Computed values

Calculations on Cd2Si2Sb3P (C2) with PET-MAD-S 1.6 (machine-learned potential) yield a Hill-averaged shear modulus GH of 26.27 GPa, a Young's modulus E in the Hill approximation of 67.85 GPa, a VRH Poisson's ratio of 0.291, a vL (polycrystal) of 4.194 km/s, a vt (polycrystal) of 2.276 km/s and a Debye temperature from elastic wave velocities of 249.8 K. Calculations on Sn3STe2 (Cm) with GGA-PBEsol yield a Hill-averaged shear modulus GH of 27.53 GPa, a Young's modulus E in the Hill approximation of 67.97 GPa, a VRH Poisson's ratio of 0.234, a vL (polycrystal) of 3.559 km/s, a vt (polycrystal) of 2.096 km/s and a Debye temperature from elastic wave velocities of 226.6 K. With PET-OMat-S (machine-learned potential), we obtain for RuIrNi3Al5 (P4mm) a Hill-averaged shear modulus GH of 93.05 GPa, a Young's modulus E in the Hill approximation of 237.7 GPa, an elastic constant C11 of 268.2 GPa, an elastic constant C12 of 129.1 GPa, an elastic constant C13 of 135.6 GPa and an elastic constant C33 of 265.5 GPa. Calculations on VNi (I41/amd) with SevenNet-0 (machine-learned potential) yield a Hill-averaged shear modulus GH of 33.00 GPa, a Young's modulus E in the Hill approximation of 93.72 GPa, an E − E(CsCl-type) of -124.9 meV per atom, a VRH Poisson's ratio of 0.420, a vL (polycrystal) of 5.631 km/s and a vt (polycrystal) of 2.094 km/s. Calculations on Ni3In (I4/mmm) with PET-OMat-S (machine-learned potential) yield a Hill-averaged shear modulus GH of 52.54 GPa, a Young's modulus E in the Hill approximation of 141.7 GPa, an elastic constant C11 of 204.8 GPa, an elastic constant C12 of 119.9 GPa, an elastic constant C13 of 141.8 GPa and an elastic constant C33 of 187.3 GPa. With SevenNet-l3i5 (machine-learned potential), we obtain for BaSeCl (C2/m) a Hill-averaged shear modulus GH of 7.71 GPa, a Young's modulus E in the Hill approximation of 20.90 GPa, a VRH Poisson's ratio of 0.355, a vL (polycrystal) of 2.854 km/s, a vt (polycrystal) of 1.354 km/s and a Debye temperature from elastic wave velocities of 141.2 K. Calculations on Cu2MoTe4 (I-42m) with rev-vdW-DF2 yield a Hill-averaged shear modulus GH of 17.67 GPa, a Young's modulus E in the Hill approximation of 43.47 GPa, an elastic constant C11 of 66.08 GPa, an elastic constant C12 of 13.96 GPa and an elastic constant C13 of 13.77 GPa. With MACE-MPA-0 (machine-learned potential), we obtain for MoRuAl (P-6m2) a Hill-averaged shear modulus GH of 51.72 GPa, a Young's modulus E in the Hill approximation of 145.5 GPa, an elastic constant C11 of 398.2 GPa, an elastic constant C12 of 247.5 GPa, an elastic constant C13 of 165.3 GPa and an elastic constant C33 of 389.5 GPa. With MACE-MPA-0 (machine-learned potential), we obtain for HfZrNi8As4 (Cmmm) a Hill-averaged shear modulus GH of 59.94 GPa, a Young's modulus E in the Hill approximation of 160.4 GPa, a VRH Poisson's ratio of 0.338, a vL (polycrystal) of 5.187 km/s, a vt (polycrystal) of 2.566 km/s and a Debye temperature from elastic wave velocities of 359.8 K. Calculations on Mn2SiGe (P2_1) with SevenNet-0 (machine-learned potential) yield a Hill-averaged shear modulus GH of 52.26 GPa, a Young's modulus E in the Hill approximation of 137.9 GPa, a VRH Poisson's ratio of 0.319, a vL (polycrystal) of 5.278 km/s, a vt (polycrystal) of 2.722 km/s and a Debye temperature from elastic wave velocities of 392.1 K. With PET-OMat-S (machine-learned potential), we obtain for CoRuSb2 (P2_1/m) a Hill-averaged shear modulus GH of 61.41 GPa, a Young's modulus E in the Hill approximation of 158.8 GPa, a VRH Poisson's ratio of 0.293, a vL (polycrystal) of 4.739 km/s, a vt (polycrystal) of 2.565 km/s and a Debye temperature from elastic wave velocities of 325.5 K. Calculations on Co4Ni3Ir (P2/m) with SevenNet-l3i5 (machine-learned potential) yield a Hill-averaged shear modulus GH of 99.43 GPa, a Young's modulus E in the Hill approximation of 259.6 GPa, a VRH Poisson's ratio of 0.305, a vL (polycrystal) of 5.667 km/s, a vt (polycrystal) of 3.000 km/s and a Debye temperature from elastic wave velocities of 444.2 K. Calculations on Fe2Pt2PdNi (P4mm) with PET-OMat-S (machine-learned potential) yield a Hill-averaged shear modulus GH of 117.7 GPa, a Young's modulus E in the Hill approximation of 292.6 GPa, an elastic constant C11 of 398.2 GPa, an elastic constant C12 of 66.90 GPa, an elastic constant C13 of 131.7 GPa and an elastic constant C33 of 260.1 GPa. With PET-MAD-S 1.6 (machine-learned potential), we obtain for HfRh3B (Pm-3m) a Hill-averaged shear modulus GH of 95.55 GPa, a Young's modulus E in the Hill approximation of 249.1 GPa, an elastic constant C11 of 401.5 GPa, an elastic constant C12 of 116.7 GPa, an elastic constant C44 of 72.78 GPa and a VRH Poisson's ratio of 0.304. Calculations on Al13P2 (R-3m) with PET-MAD-S 1.6 (machine-learned potential) yield a Hill-averaged shear modulus GH of 12.06 GPa, a Young's modulus E in the Hill approximation of 33.67 GPa, an elastic constant C11 of 82.05 GPa, an elastic constant C12 of 53.27 GPa, an elastic constant C13 of 33.04 GPa and an elastic constant C33 of 84.80 GPa. Calculations on PdPt2NiGe2 (P3m1) with MACE-MPA-0 (machine-learned potential) yield a Hill-averaged shear modulus GH of 37.35 GPa, a Young's modulus E in the Hill approximation of 103.1 GPa, an elastic constant C11 of 218.7 GPa, an elastic constant C12 of 148.6 GPa, an elastic constant C13 of 118.3 GPa and an elastic constant C33 of 144.6 GPa. With PET-OMat-S (machine-learned potential), we obtain for Rb2Li2HfTe4 (C2/m) a Hill-averaged shear modulus GH of 14.64 GPa, a Young's modulus E in the Hill approximation of 36.63 GPa, a VRH Poisson's ratio of 0.251, a vL (polycrystal) of 2.958 km/s, a vt (polycrystal) of 1.706 km/s and a Debye temperature from elastic wave velocities of 177.5 K. Calculations on MnPdP (P4/nmm) with MACE-MPA-0 (machine-learned potential) yield a Hill-averaged shear modulus GH of 38.69 GPa, a Young's modulus E in the Hill approximation of 103.3 GPa, an elastic constant C11 of 152.5 GPa, an elastic constant C12 of 80.16 GPa, an elastic constant C13 of 66.03 GPa and an elastic constant C33 of 212.1 GPa. With MACE-MPA-0 (machine-learned potential), we obtain for In6GaAs7 (R3) a Hill-averaged shear modulus GH of 21.69 GPa, a Young's modulus E in the Hill approximation of 57.32 GPa, an elastic constant C11 of 89.23 GPa, an elastic constant C12 of 38.60 GPa, an elastic constant C13 of 32.20 GPa and an elastic constant C33 of 96.14 GPa. With PET-OMat-S (machine-learned potential), we obtain for ScPdGa (P-62m) a Hill-averaged shear modulus GH of 43.07 GPa, a Young's modulus E in the Hill approximation of 113.5 GPa, an elastic constant C11 of 171.8 GPa, an elastic constant C12 of 84.10 GPa, an elastic constant C13 of 81.75 GPa and an elastic constant C33 of 116.0 GPa. With BEEF-vdW, we obtain for Co7Au (Fm-3m) (remark: doubtful: the cell is unstable against strain in DFT) a Hill-averaged shear modulus GH of 74.84 GPa, a Young's modulus E in the Hill approximation of 196.4 GPa, an elastic constant C11 of 224.9 GPa, an elastic constant C12 of 149.6 GPa, an elastic constant C44 of 118.1 GPa and a VRH Poisson's ratio of 0.313. With PET-OMat-S (machine-learned potential), we obtain for D022-type Ni3Al a Hill-averaged shear modulus GH of 73.36 GPa, a Young's modulus E in the Hill approximation of 193.9 GPa, an elastic constant C11 of 251.4 GPa, an elastic constant C12 of 127.2 GPa, an elastic constant C13 of 165.3 GPa and an elastic constant C33 of 213.3 GPa. When Ni3Al (Pm-3m) is measured, the Young's modulus is 200 GPa. When Ni3Al (γ', Pm-3m) is measured, the shear modulus is 77 GPa (polycrystalline average). With SevenNet-l3i5+D3(BJ) (machine-learned potential), we obtain for CsTaN2O8 (C2/m) a Hill-averaged shear modulus GH of 31.73 GPa, a Young's modulus E in the Hill approximation of 78.60 GPa, a VRH Poisson's ratio of 0.239, a vL (polycrystal) of 4.509 km/s, a vt (polycrystal) of 2.641 km/s and a Debye temperature from elastic wave velocities of 359.2 K. Calculations on CdHg4Te5 (I-4) with vdW-DF2 yield a Hill-averaged shear modulus GH of 9.31 GPa, a Young's modulus E in the Hill approximation of 25.02 GPa, an elastic constant C11 of 36.55 GPa, an elastic constant C12 of 20.03 GPa, an elastic constant C13 of 23.09 GPa and an elastic constant C33 of 33.35 GPa. In the lab, Hg0.8Cd0.2Te (alloy, F-43m) shows a Young's modulus of 48.1 GPa (single crystal, (111) face, Bridgman-grown).